Calculated properties

N dangling bond (backed by two Si) near the interface of nitrided SiO2 on Si0.75Ge0.25(110) strained to Si, 0.3 Å into the amorphous SiO2 from interface 2, total charge +1, reaction: N-H → bare N + H in a nearby bond | HISS (remark: one path at one site in one model; the bonds that change differ from those named; a carrier stays in the bands, so the reacting atoms have another charge; not checked against measurements) | forward activation energy: 3.49 eV
the gas-phase dissociative ionization e⁻ + GeF4(PH3) → GeF4 + PH3⁺ + 2 e⁻ | PBE0-D3(BJ)//ωB97X-D3(BJ) (remark: not checked against measurements) | E_th (thermochemical, 0 K): 9.87 eV
polar orthorhombic ZrO2 (space group 29) with cation-site Gd at 6.25% and compensating O vacancies on 1.56% of the O sublattice, ε_xx = ε_yy = +2% referred to the polar phase's (001) plane, this phase's own lowest-energy orientation, one SQS realization, Zr30Gd2O63 | r2SCAN (remark: not checked against measurements) | energy difference from the polar Pca2_1 film, E − E_film(Pca2_1): -14.0 meV per formula unit
dehydrated amorphous SiO2 surface exposing strained silicon atoms and bearing 1.4 free OH groups per square nanometer, surface Si atom (bonded to 4 O, and to S of the adsorbate; 1.5 Å below the adsorbate-free surface's top heavy atom) beside intact adsorbed EtSH, adsorbed at a surface density of 0.69 × 10¹⁴ per cm² | HSE06 ΔSCF on r²SCAN+rVV10 geometries (remark: its lab check passed, but had no case like this; one small patch, and a learned potential made the glass; the surface is metastable, as it has a lower form; at best metastable, as a reacted form is lower) | Si 2p3/2 core-electron binding energy (CEBE) from the adsorbate-free substrate's vacuum level on a scale anchored to one measured line: 109.36 eV | Si 2p3/2 relative binding energy (substrate line set to zero): 0.51 eV
O interstitial in amorphous In-Ga-O (In:Ga = 1:2), charge -1, with O bonded to Ga at 2.01 Å, In at 2.32 Å | r2SCAN (remark: a learned potential made the glass) | Bader charge of that O: -0.86 e
interstitial-type H defect near the boundary of non-crystalline Al2O3 on non-crystalline In3GaZn2O8, 3.6 Å deep in the amorphous In3GaZn2O8 measured from interface #2, number of bonds: 1 to O for charge +1 e, 1 to In and 1 to Zn for charge -1 e | HSE06 (remark: one site in one model; one charge is only metastable; the glass itself may hold the carrier; this method missed its lab check) | thermodynamic charge-state transition energy (+1/-1) measured from the valence band top of amorphous In3GaZn2O8: 2.95 eV | CTL (+1/-1) depth below the a-In3GaZn2O8 CBM: -0.69 eV | thermodynamic charge-state transition energy (+1/-1) measured from the valence band top of amorphous Al2O3: 3.44 eV | CTL (+1/-1) depth below the a-Al2O3 CBM: 2.00 eV
clean Ir(111), O atom (bonded to C, and to Ir of the surface; accepting an H bond from O) of intact adsorbed hexafluoroacetylacetone (enol), adsorbed at a surface density of 0.98 × 10¹⁴ per cm² | PBEsol ΔSCF on r²SCAN+rVV10 geometries (remark: its lab check passed, but had no case like this) | O 1s core-level binding energy (CLBE, Fermi-level reference, aligned to one measured peak): 530.63 eV
Cl-terminated Ge(110), reaction P(SiH3)3(g) + Cl* → P(SiH3)2* + SiH3Cl(g) (exchange with a surface group; the two bonds swap partners) at a surface Ge atom, 1.36 nm² slab cell | r²SCAN+rVV10 (remark: not checked against measurements; includes the strain of a crowded layer) | energy barrier measured from the adsorbed state: 2.35 eV | TS energy vs. separated reactants: 1.96 eV | activation energy of the reverse reaction starting from the adsorbed products: 0.17 eV
gas-phase reaction Al(C2H5)Br2 → AlHBr2 + C2H4 | CCSD(T)//PBE0-D3(BJ) (remark: the same calculation in ωB97M-V missed its lab check) | heat of reaction, ΔH, at 298 K: 125.4 kJ mol⁻¹
gaseous Rh(C5Me5), name: (pentamethylcyclopentadienyl)rhodium | ωB97M-V without VV10//ωB97X-D3(BJ) (remark: not checked against measurements) | orientationally averaged static electronic polarizability: 22.2 Å^3
4H-silicon carbide (No. 186), Mn_{Si}, 4H polytype, charge +1, spin 1, on the hexagonal site of Si, about C3v symmetry, nucleus: Si with 4 C at 1.87 to 1.90 Å, 3.11 Å from the atom with the most spin, mean of 3 alike | r²SCAN on HSE06 geometries (remark: may be spin-contaminated) | ∫(ρ↑ − ρ↓) dV over the atom's Voronoi cell: 0.010 electrons
a-InGaZnO (In:Ga:Zn = 2:1:3), In atom (bonded to 6 O; 3.24 Å from the defect) at interstitial H (charge -1; as H on metal; nearest metals In at 1.8 Å, In at 2.5 Å, In at 2.9 Å, In at 3.2 Å and Zn at 3.3 Å) | r2SCAN (remark: such values missed their lab check, which had only other elements; a learned potential made the glass; usually not the lowest form at this charge) | ¹¹⁵In NQCC (C_Q): 135 MHz | electric-field-gradient (EFG) asymmetry η: 0.55